Calculated properties

Within r²SCAN, Y6C2N (C2/m, No. 12) (+3% equibiaxial strain in (010), other strain components zero) is found to have a mean nearest-neighbour distance of 2.483 Å, a minimum first-shell coordination distance d_min of Y of 2.474 Å and a maximum first-shell Y–neighbour separation r_max of 2.589 Å.
Al4CoGd2Si2 (I4/mmm, No. 139) ([110], [001] shear strain component = +4.5%) was studied in GGA-PBEsol, where its mean nearest-neighbour distance equals 2.573 Å, its minimum first-shell coordination distance d_min of Al equals 2.389 Å and its maximum first-shell Al–neighbour separation r_max equals 3.100 Å.
HgPb2O2Cl2 (C2/m, No. 12) (+2.4% equibiaxial strain in (010), other strain components zero) was studied in r²SCAN+rVV10, where its mean nearest-neighbour distance equals 2.430 Å.
SnGeSe4 (C2/m, No. 12) (at the lattice parameters of SnPtSe4) was studied in r²SCAN+rVV10, where its mean nearest-neighbour distance equals 2.605 Å and its ⟨dNN⟩ (Ge site, 6-fold coordination) equals 2.593 Å.
Within r²SCAN, ZnCd4S5 (I-4m2, No. 119) (-2.4% equibiaxial strain in (001), other strain components zero) is found to have a mean nearest-neighbour distance of 2.449 Å, a minimum first-shell coordination distance d_min of S of 2.332 Å and a maximum first-shell S–neighbour separation r_max of 2.502 Å.
Ba2HfO4 (I4/mmm) (+1% biaxial strain in the (110) plane, other dimensions held) was studied in GGA-PBEsol, where its mean nearest-neighbour distance equals 2.248 Å, its minimum first-shell coordination distance d_min of O equals 2.078 Å and its maximum first-shell O–neighbour separation r_max equals 2.099 Å.
Zr2SC (P6_3/mmc, No. 194) (at the lattice parameters of Nb2SC) was studied in r²SCAN, where its mean nearest-neighbour distance equals 2.332 Å and its ⟨dNN⟩ (Zr site, 3-fold coordination) equals 2.255 Å.
A two-dimensional structure of tin disulfide was studied in r²SCAN, where its mean nearest-neighbour distance equals 2.574 Å, its vertical distance between the top and bottom atoms equals 2.925 Å, its lattice parameter a equals 3.670 Å and its ⟨dNN⟩ (Sn site, 6-fold coordination) equals 2.574 Å.
Within r²SCAN, AuAgMo16 (C2/m, No. 12) (+1.6% uniaxial deformation along [100], cell otherwise fixed) is found to have a mean nearest-neighbour distance of 2.674 Å, a minimum first-shell coordination distance d_min of Ag of 2.838 Å and a maximum first-shell Ag–neighbour separation r_max of 3.238 Å.
NiAs-type MgTe (P63/mmc) (+1% uniaxial strain along [1-100], other dimensions held) was studied in HSE, where its mean nearest-neighbour distance equals 2.969 Å, its minimum first-shell coordination distance d_min of Mg equals 2.969 Å and its maximum first-shell Mg–neighbour separation r_max equals 2.983 Å.
Within GGA-PBEsol, AsSbSTe2 (Cm, No. 8) (at the lattice parameters of InSbSTe2) is found to have a mean nearest-neighbour distance of 2.684 Å and a ⟨dNN⟩ (As site, 6-fold coordination) of 2.962 Å.
NiPt2Ti3Si3 (P3m1, No. 156) (+2% uniaxial deformation along [11-20], cell otherwise fixed) was studied in r²SCAN, where its mean nearest-neighbour distance equals 2.465 Å, its minimum first-shell coordination distance d_min of Ni equals 2.386 Å and its maximum first-shell Ni–neighbour separation r_max equals 2.510 Å.
Within r²SCAN, Pd3In2 (Fddd) (on the lattice of Au3In2) is found to have a mean nearest-neighbour distance of 2.757 Å and a ⟨dNN⟩ (Pd site, 8-fold coordination) of 2.876 Å.
TlHg2LiSe4 (I-42m, No. 121) (at the lattice parameters of LiHg2TlS4) was studied in GGA-PBEsol, where its mean nearest-neighbour distance equals 2.424 Å and its ⟨dNN⟩ (Se site, 4-fold coordination) equals 2.516 Å.
SnZnPb2Te4 (P2/m, No. 10) (at the lattice parameters of Pb2CdSnTe4) was studied in r²SCAN, where its mean nearest-neighbour distance equals 3.109 Å and its ⟨dNN⟩ (Zn site, 6-fold coordination) equals 3.033 Å.
Within r²SCAN, GeZr3SnO10 (R3m, No. 160) (at the lattice parameters of HfZr3SnO10) is found to have a mean nearest-neighbour distance of 2.153 Å and a ⟨dNN⟩ (Ge site, 8-fold coordination) of 2.115 Å.